Simulation summary

r²SCAN+rVV10 gives a 180° ferroelectric domain wall lying in the (112̄0) plane of wurtzite InN (IDB with armchair geometry) (remark: one structure has almost no gap) a ⟨d(In)⟩ in the domain interior of 2.158 Å, an In mean bond length (domain wall) of 2.154 Å and a mean bond length of In at the moving wall's transition state of 2.148 Å.
transition-state theory on r²SCAN+rVV10 gives tetrakis(dimethylamido)hafnium adsorbed on a full inhibitor layer of (dimethylamino)trimethylsilane (bound by SiMe3(NMe2) + H* → SiC3H9* + C2H7N; 3.9 per nm²) on a-Ta₂O₅ with a surface OH coverage of 4.7 per nm² (1.27 nm² periodic slab, gas held at 10 Pa) (remark: not checked against measurements; one patch of a glass that a learned potential made; the slab has a lower form; with estimated vibrations) a log10 of the equilibrium fractional coverage of the molecular (non-dissociated) precursor state at 250 °C, ignoring its reactions of -9.5.
PBEsol gives the band of the symmetric N-H stretch of weakly hydrogen-bonded NH2 bonded to Si (2 modes per cell) at the reacting site before the step N-H* + SiH3(NiPr2) → N-SiH3* + HNiPr2 on β-Si₃N₄(0001) with 6.0 NH₂/nm² and 6.0 NH/nm² (slab model with a cell area of 1.5 nm²) (remark: not checked against measurements) a surface-normal component of the infrared intensity per cell of 4.2 km/mol.
rev-vdW-DF2 predicts that the reaction cyclo[C(C(C)2)CCC(CH3)(O)CHCH]* → cyclo[C(CC)CCC(CH3)(O)CHCH]* + C* on Ru(10-11) has a length of the breaking C-C bond at the TS of 2.31 Å, a modulus of the imaginary harmonic frequency of the transition structure on a rigid slab of 138 cm^-1, a transition-state net Bader charge of the adsorbate of -2.38 e and a ZPVE correction to the forward barrier height of -0.07 eV.
ωB97M-V//r²SCAN+rVV10 predicts that the reaction Al(hfac)3* → Al vacancy + Al(hfac)3(g) at a top Al atom (originally bonded to 2 O and 2 F) on am-Al₂O₃ with 7.2 F per nm² of surface (in-plane supercell area: 1.11 nm2) (remark: not checked against measurements; a state may be metastable; crowded by its periodic images; one patch of a glass that a learned potential made; the surface is metastable, as it has a lower form) has an energy required for desorption of the etch product of 1.70 eV.
HSE06 predicts that interstitial Au (Auᵢ) in 4H-SiC (lowest-energy structure taken separately for each charge) (remark: not checked against measurements) has a transition level ε(-/+) measured from the VBM of 2.25 eV, a pressure coefficient of the energy separation from the VBM up to the (+1/-1) level of 11 meV/GPa and a pressure dependence of the (+1/-1) level depth below EC, d(EC − ET)/dP of -8 meV/GPa.
HSE06-D3//r²SCAN+rVV10 gives acetylacetone (enol) adsorbed on fluorinated bixbyite Y2O3(111), with 3.1 bridging F per nm² (coverage 0.52 per nm², reacted: split into C5H7O2 (on Y) and H (on O), 1 O-H bond opened) (remark: not checked against measurements; other products may be lower) a reaction energy for chemisorption from the gas, with reaction at the surface (negative = exothermic) of -2.79 eV.
LDA predicts that wurtzite-structure Al₀.₆₇Sc₀.₃₃N containing 8.33 at.% zinc and 8.33 at.% hafnium relative to total cations (fully relaxed Al₂₄Sc₁₆Hf₄Zn₄N₄₈ supercell, one special quasi-random structure) has a vL along c at constant D of 7.01 km s⁻¹.